1. Mg2AgAu4In [R-3m, #166]: r²SCAN permittivity at 633 nm (ε1) -25, permittivity at 633 nm (ε2) 22
2. La4P3S [Cmmm, #65]: r2SCAN+rVV10 permittivity at 633 nm (ε1) 8.8, permittivity at 633 nm (ε2) 5.1
3. Ca3AuZn2 [P4/mmm, #123]: r²SCAN permittivity at 633 nm (ε1) -6.3, permittivity at 633 nm (ε2) 3.9
4. Rh2Ir3Pt2 [Cmmm, #65]: r²SCAN permittivity at 633 nm (ε1) -30, permittivity at 633 nm (ε2) 35
5. MgNi3In2 [P6/mmm, #191]: r²SCAN permittivity at 633 nm (ε1) -6.6, permittivity at 633 nm (ε2) 10
6. Co2Zn [I4/mmm]: r²SCAN permittivity at 633 nm (ε1) -11, permittivity at 633 nm (ε2) 25
7. Ru4Ga3Ge [Pmmm, #47]: r²SCAN permittivity at 633 nm (ε1) 4.3, permittivity at 633 nm (ε2) 6.3
8. La2MgCBi [P4/mmm, #123]: r2SCAN+rVV10 permittivity at 633 nm (ε1) 8.7, permittivity at 633 nm (ε2) 11
9. LaY6Se8 [Fm-3m, #225]: r2SCAN+rVV10 permittivity at 633 nm (ε1) -0.48, permittivity at 633 nm (ε2) 1.6
10. Mg12RhIn3 [P4/mmm, #123]: r²SCAN permittivity at 633 nm (ε1) -23, permittivity at 633 nm (ε2) 17
11. BaMgIn [Pnma, #62]: r²SCAN permittivity at 633 nm (ε1) -3.5, permittivity at 633 nm (ε2) 15
12. Mg5Ag4Zn2 [P-1, #2]: r²SCAN permittivity at 633 nm (ε1) -12, permittivity at 633 nm (ε2) 28
13. Sc4TiRu5 [P4/mmm, #123]: r²SCAN permittivity at 633 nm (ε1) 5.5, permittivity at 633 nm (ε2) 15
14. Mg2PtAg [Pmmm]: r²SCAN permittivity at 633 nm (ε1) -15, permittivity at 633 nm (ε2) 9.4
15. Sc8Ru2Au [Imm2]: r²SCAN permittivity at 633 nm (ε1) 4.2, permittivity at 633 nm (ε2) 21
16. Ca2Pt3Zn [R-3m, #166]: r²SCAN permittivity at 633 nm (ε1) -0.16, permittivity at 633 nm (ε2) 17